crystal; space group; method; me* [m_0]
tetragonal Al₂AgCuCl₈; P-4, No. 81; DFT (PBEsol); 0.43